Calculated properties

Compound; Symmetry; Functional; Result
Sc₄Rh₂PdZn; R-3m; r²SCAN; "first-neighbor distance r(Sc–Pd) 2.81 angstrom; first-neighbor distance r(Sc–Rh) 2.81 angstrom; first-neighbor distance r(Sc–Zn) 2.83 angstrom"
ZnIn₂Te₂S₂; C2; r2SCAN+rVV10; "first-neighbor distance r(Zn–S) 2.37 angstrom; first-neighbor distance r(In–S) 2.50 angstrom; first-neighbor distance r(Zn–Te) 2.65 angstrom"
Sc3TiZn4; P4/mmm; r²SCAN; "first-neighbor distance r(Ti–Zn) 2.75 angstrom; first-neighbor distance r(Sc–Zn) 2.87 angstrom"
CrMnAl₄; P4/mmm; r²SCAN; "first-neighbor distance r(Cr–Al) 2.59 angstrom; first-neighbor distance r(Mn–Al) 2.60 angstrom"
Ca₂In₈Al; P4/mmm; r²SCAN; "first-neighbor distance r(In–Al) 2.88 angstrom; first-neighbor distance r(In–In) 3.17 angstrom; first-neighbor distance r(Ca–In) 3.27 angstrom"
Cs₃Ac₃PaS₈; R-3m; r2SCAN+rVV10; "first-neighbor distance r(Pa–S) 2.77 angstrom; first-neighbor distance r(Ac–S) 2.97 angstrom; first-neighbor distance r(Cs–S) 3.54 angstrom"
Ta₄MoS₁₀; Cm; r2SCAN+rVV10; "first-neighbor distance r(Mo–S) 2.42 angstrom; first-neighbor distance r(Ta–S) 2.42 angstrom"
Ba₃YSb₃; C2/c; r2SCAN+rVV10; "first-neighbor distance r(Y–Sb) 3.06 angstrom; first-neighbor distance r(Ba–Sb) 3.33 angstrom"
BiGa₂Te₄; I4/m; r2SCAN+rVV10; "first-neighbor distance r(Ga–Te) 2.64 angstrom; first-neighbor distance r(Bi–Te) 3.16 angstrom"
Zr₃CSbN; P-3m1; r²SCAN; "first-neighbor distance r(Zr–C) 2.28 angstrom; first-neighbor distance r(Zr–N) 2.29 angstrom; first-neighbor distance r(Zr–Sb) 2.99 angstrom"
Sc₂Ir; Fd-3m; r²SCAN; first-neighbor distance r(Sc–Ir) 2.71 angstrom
YbInI₄; P2/m; r2SCAN+rVV10; "first-neighbor distance r(Yb–I) 3.05 angstrom; first-neighbor distance r(In–I) 3.20 angstrom"
AlNb₄Te₄Se₄; F-43m; r2SCAN+rVV10; "first-neighbor distance r(Nb–Se) 2.55 angstrom; first-neighbor distance r(Al–Te) 2.57 angstrom"
TlCoZrS₃; P2₁/m; r²SCAN; "first-neighbor distance r(Co–S) 2.28 angstrom; first-neighbor distance r(Zr–S) 2.51 angstrom; first-neighbor distance r(Tl–S) 3.13 angstrom"
Ba2CuO2F2; I4/mmm; r²SCAN; "first-neighbor distance r(Cu–O) 1.96 angstrom; first-neighbor distance r(Cu–F) 2.69 angstrom; first-neighbor distance r(Ba–O) 2.71 angstrom"
CeAgO(AsO4); C2/c; r²SCAN; "first-neighbor distance r(As–O) 1.69 angstrom; first-neighbor distance r(Ce–O) 2.14 angstrom; first-neighbor distance r(Ag–O) 2.21 angstrom"